First-principles data

Q: What does r2SCAN ΔSCF give for a substitutional oxygen impurity at the phosphorus site next to a substitutional magnesium impurity at the indium site (O_P–Mg_In) in ZB indium phosphide (charge 0, atom: P with 3 In at 2.53 to 2.56 Å and 1 Mg at 2.57 Å, 2.6 Å from the defect) (remark: such values missed their lab check, which had only other elements; one k-point can split like atoms by about 0.3 eV)?
A: The P 2p core-level shift relative to the perfect crystal is -0.36 eV, the P 2p BE shift due to initial-state effects, relative to the perfect lattice is -0.42 eV and the final-state term of the P 2p CLS (referenced to the defect-free bulk) is 0.06 eV.